First-principles data

We ran r2SCAN meta-GGA on tetragonal intermetallic Y2Rh2Au (space group P4/mbm) (remark: metallic, and in good metals electrons carry most of the heat) and found that its bulk-to-shear modulus ratio is 3.69, its longitudinal acoustic velocity is 4.08 km s⁻¹, its transverse elastic wave velocity vt is 1.82 km s⁻¹, its Debye-averaged speed of sound is 2.05 km s⁻¹, its ΘD is 225 K and its minimum lattice thermal conductivity is 0.58 W/mK.

When Ca2Ga3 (space group Fdd2) is calculated with r2SCAN meta-GGA (remark: metallic, and in good metals electrons carry most of the heat), the bulk-to-shear modulus ratio is 1.47, the longitudinal acoustic velocity is 4.74 km s⁻¹, the transverse elastic wave velocity vt is 2.83 km s⁻¹, the Debye-averaged speed of sound is 3.13 km s⁻¹, the ΘD is 329 K and the minimum lattice thermal conductivity is 0.72 W/mK.

When orthorhombic Cs5Nb2S4Cl9 (space group Immm) is calculated with r2SCAN+rVV10, the bulk-to-shear modulus ratio is 2.13, the longitudinal acoustic velocity is 2.91 km s⁻¹, the transverse elastic wave velocity vt is 1.56 km s⁻¹, the Debye-averaged speed of sound is 1.74 km s⁻¹, the ΘD is 167 K and the minimum lattice thermal conductivity is 0.35 W/mK.

When rhombohedral intermetallic Sc3Au2Al7 (space group R-3m) is calculated with r2SCAN meta-GGA (remark: metallic, and in good metals electrons carry most of the heat), the bulk-to-shear modulus ratio is 1.62, the longitudinal acoustic velocity is 5.86 km s⁻¹, the transverse elastic wave velocity vt is 3.41 km s⁻¹, the Debye-averaged speed of sound is 3.79 km s⁻¹, the ΘD is 432 K and the minimum lattice thermal conductivity is 1.0 W/mK.

When BaWO3(SeO3) (space group P21/c) is calculated with r2SCAN meta-GGA, the bulk-to-shear modulus ratio is 2.00, the longitudinal acoustic velocity is 4.01 km s⁻¹, the transverse elastic wave velocity vt is 2.20 km s⁻¹, the Debye-averaged speed of sound is 2.45 km s⁻¹, the ΘD is 296 K and the minimum lattice thermal conductivity is 0.77 W/mK.

We ran r2SCAN+rVV10 on In2HfS3 (space group P21/m) and found that its bulk-to-shear modulus ratio is 1.83, its longitudinal acoustic velocity is 2.84 km s⁻¹, its transverse elastic wave velocity vt is 1.59 km s⁻¹, its Debye-averaged speed of sound is 1.77 km s⁻¹, its ΘD is 183 K and its minimum lattice thermal conductivity is 0.40 W/mK.

We ran r2SCAN meta-GGA on tetragonal NiScON (space group P4/mmm) and found that its bulk-to-shear modulus ratio is 1.54, its longitudinal acoustic velocity is 8.49 km s⁻¹, its transverse elastic wave velocity vt is 5.01 km s⁻¹, its Debye-averaged speed of sound is 5.55 km s⁻¹, its ΘD is 761 K and its minimum lattice thermal conductivity is 2.2 W/mK.

We ran r2SCAN+rVV10 on monoclinic lanthanum tin telluride (LaSnTe3) (space group C2/m) and found that its bulk-to-shear modulus ratio is 3.57, its longitudinal acoustic velocity is 2.81 km s⁻¹, its transverse elastic wave velocity vt is 1.27 km s⁻¹, its Debye-averaged speed of sound is 1.43 km s⁻¹, its ΘD is 129 K and its minimum lattice thermal conductivity is 0.27 W/mK.

We ran r2SCAN meta-GGA on TaNbCAs (space group P63mc) (remark: metallic, and in good metals electrons carry most of the heat) and found that its bulk-to-shear modulus ratio is 1.66, its longitudinal acoustic velocity is 6.20 km s⁻¹, its transverse elastic wave velocity vt is 3.59 km s⁻¹, its Debye-averaged speed of sound is 3.98 km s⁻¹, its ΘD is 488 K and its minimum lattice thermal conductivity is 1.3 W/mK.

We ran r2SCAN meta-GGA on monoclinic Y5SiS5 (space group C2/m) (remark: metallic, and in good metals electrons carry most of the heat) and found that its bulk-to-shear modulus ratio is 1.50, its longitudinal acoustic velocity is 5.90 km s⁻¹, its transverse elastic wave velocity vt is 3.51 km s⁻¹, its Debye-averaged speed of sound is 3.88 km s⁻¹, its ΘD is 401 K and its minimum lattice thermal conductivity is 0.86 W/mK.

When indium monoantimonide-I is calculated with r2SCAN+rVV10, the bulk-to-shear modulus ratio is 2.04, the longitudinal acoustic velocity is 3.65 km s⁻¹, the transverse elastic wave velocity vt is 1.99 km s⁻¹, the Debye-averaged speed of sound is 2.22 km s⁻¹, the ΘD is 203 K and the minimum lattice thermal conductivity is 0.40 W/mK. In experiments on InSb (F-43m), the longitudinal speed of sound is 3.59 km/s (293 K), the transverse speed of sound is 1.91 km/s (293 K) and the Debye temperature is 200 K (zincblende, 0 K).

We ran r2SCAN meta-GGA on orthorhombic intermetallic YMnAl (space group Imma) (remark: metallic, and in good metals electrons carry most of the heat) and found that its bulk-to-shear modulus ratio is 1.35, its longitudinal acoustic velocity is 5.44 km s⁻¹, its transverse elastic wave velocity vt is 3.32 km s⁻¹, its Debye-averaged speed of sound is 3.67 km s⁻¹, its ΘD is 401 K and its minimum lattice thermal conductivity is 0.91 W/mK.

When tetragonal intermetallic Ca5Ga2Al (space group I4/mcm) is calculated with r2SCAN meta-GGA (remark: metallic, and in good metals electrons carry most of the heat), the bulk-to-shear modulus ratio is 1.63, the longitudinal acoustic velocity is 4.82 km s⁻¹, the transverse elastic wave velocity vt is 2.80 km s⁻¹, the Debye-averaged speed of sound is 3.11 km s⁻¹, the ΘD is 298 K and the minimum lattice thermal conductivity is 0.60 W/mK.

When tetragonal MnFe4B2P (space group I4/mcm) is calculated with r2SCAN meta-GGA (remark: metallic, and in good metals electrons carry most of the heat), the bulk-to-shear modulus ratio is 1.59, the longitudinal acoustic velocity is 7.09 km s⁻¹, the transverse elastic wave velocity vt is 4.15 km s⁻¹, the Debye-averaged speed of sound is 4.60 km s⁻¹, the ΘD is 641 K and the minimum lattice thermal conductivity is 1.9 W/mK.

When orthorhombic zinc scandium gallium oxide (ZnScGaO4) (space group Imma) is calculated with r2SCAN meta-GGA, the bulk-to-shear modulus ratio is 2.26, the longitudinal acoustic velocity is 7.33 km s⁻¹, the transverse elastic wave velocity vt is 3.87 km s⁻¹, the Debye-averaged speed of sound is 4.32 km s⁻¹, the ΘD is 577 K and the minimum lattice thermal conductivity is 1.7 W/mK.

We ran r2SCAN meta-GGA on rhombohedral intermetallic Sr3Pd2 (space group R-3) (remark: metallic, and in good metals electrons carry most of the heat) and found that its bulk-to-shear modulus ratio is 1.92, its longitudinal acoustic velocity is 3.18 km s⁻¹, its transverse elastic wave velocity vt is 1.77 km s⁻¹, its Debye-averaged speed of sound is 1.97 km s⁻¹, its ΘD is 186 K and its minimum lattice thermal conductivity is 0.38 W/mK.